Computed values

formula  space group  case  theory  remark  result  observed
B₇NP₆  I4̄m2  +1.5% (001) biaxial strain  r²SCAN-L  -  hole mass (harmonic mean over directions) 0.328 m_e  -
MgCd₃Te₄  I4̄2m  -0.75% (110) biaxial strain  GGA-PBEsol  -  hole mass (harmonic mean over directions) 0.223 m_e; energy relative to the unstrained cell 0.867 meV/atom; mean in-plane stress, positive in tension -0.468 GPa  -
Cu₃AgCd₂Si₂S₄Te₄  C2  -  r²SCAN  -  hole mass (harmonic mean over directions) 0.525 m_e  -
C₆F₄Br₂  P2₁/c  lattice parameters set to C₆F₄I₂ values  HSE06+D3(BJ)  doubtful  hole mass (harmonic mean over directions) 2.956 m_e  -
LiGaS₂  I4̄2d  -  GGA-PBEsol  -  hole mass (harmonic mean over directions) 0.584 m_e; median energy of the optical transitions 6.179 eV  -
CO₂ phase III  -  -  BEEF-vdW  -  hole mass (harmonic mean over directions) 3.526 m_e  -
CClN  Pmmn  -  rev-vdW-DF2  doubtful  hole mass (harmonic mean over directions) 4.288 m_e  -
KNaSr2Cl6  R3  +0.75% uniaxial strain along [11-20]  GGA-PBEsol  doubtful  hole mass (harmonic mean over directions) 1.534 m_e  -
CdZn₆Se₇  R3m  -  r²SCAN+D3(BJ)  -  hole mass (harmonic mean over directions) 0.446 m_e  -
In₂Al₅P₃As₄  R3m  P = 3 GPa  EV93  -  hole mass (harmonic mean over directions) 0.321 m_e  -
K2PdHg2Cl8  C2/m  -  WC  doubtful: it relaxed to a cell whose proportions differ from the given one's by over 8%  hole mass (harmonic mean over directions) 1.908 m_e  -
cubic KMnCl₃  -  -  GGA-PBEsol  -  hole mass (harmonic mean over directions) 0.996 m_e; largest spin moment on one atom 4.274 μB  KMnCl3 (orthorhombic, Pnma): ordered moment 3.78 μB (for Mn, 1.4 K)
Ca₂SnMg₂Se₅  I4mm  lattice parameters set to Pb₂SnMg₂Se₅ values  r²SCAN  -  hole mass (harmonic mean over directions) 0.143 m_e  -
LiSr2AuO4  P4/mmm  -  vdW-DF2  -  hole mass (harmonic mean over directions) 1.534 m_e; shear modulus (Hill average) 38.08 GPa; Young's modulus (Hill average) 99.29 GPa; elastic constant C11 211.8 GPa; elastic constant C12 43.82 GPa  -
NaLiV₂Se₃S  C2/m  +3% (001) biaxial strain  HSE06  doubtful  hole mass (harmonic mean over directions) 1.219 m_e  -
SbVO₄  I4₁/a  -  r²SCAN  -  hole mass (harmonic mean over directions) 0.831 m_e; median energy of the optical transitions 4.251 eV  -
K7AgO4  Imm2  -  r²SCAN+rVV10  doubtful  hole mass (harmonic mean over directions) 4.074 m_e  -
C₁₂H₈AgN₅O₃  C2  -  LDA  -  hole mass (harmonic mean over directions) 3.457 m_e  -
CdHfN₂  P3m1  -  r²SCAN+D3(BJ)-ATM  -  hole mass (harmonic mean over directions) 0.393 m_e  -
Cs₂KHS₂O₈  C2/m  -  WC  doubtful  hole mass (harmonic mean over directions) 6.628 m_e  -
C10H6Te2  P-1  -  r²SCAN+D3(BJ)  -  hole mass (harmonic mean over directions) 1.836 m_e  -
Na3ScCl6  R3  -  HLE17  doubtful  hole mass (harmonic mean over directions) 6.909 m_e  -
BrI  Cmcm  -2% biaxial strain in the (001) plane  HSE06+D3  doubtful  hole mass (harmonic mean over directions) 1.437 m_e  -
C2N4O4S3  C2/c  -1% biaxial strain in the (001) plane  LDA  -  hole mass (harmonic mean over directions) 5.979 m_e  -
pyrite-type PtN₂  -  +0.8% (001) biaxial strain  TASK  doubtful  hole mass (harmonic mean over directions) 0.234 m_e  -
Ba₂LiO₂F  R3̄m  -  TASK  -  hole mass (harmonic mean over directions) 2.226 m_e  -
Cs₂TaSBr₅  I4mm  -  GGA-PBEsol  doubtful  hole mass (harmonic mean over directions) 1.408 m_e  -
Rb₂CuCl₃  I4/mmm  -  SCAN  -  hole mass (harmonic mean over directions) 2.571 m_e  -
HgSnSeTe  P6₃mc  -  r²SCAN+rVV10  -  hole mass (harmonic mean over directions) 0.313 m_e  -
2H-YCuO2  P63/mmc  -4.5% biaxial strain in the (0001) plane, other dimensions held  LDA  doubtful  hole mass (harmonic mean over directions) 1.633 m_e  -
KGdSSe  R3m  -  r²SCAN  -  hole mass (harmonic mean over directions) 0.494 m_e; shear modulus (Hill average) 27.32 GPa; Young's modulus (Hill average) 66.94 GPa; elastic constant C11 85.20 GPa; elastic constant C12 21.11 GPa; elastic constant C13 21.89 GPa  -
YSc₂Al₂N₅  C2/m  -1% (001) biaxial strain  r²SCAN  -  hole mass (harmonic mean over directions) 0.480 m_e; energy relative to the unstrained cell 3.627 meV/atom; mean in-plane stress, positive in tension -5.108 GPa  -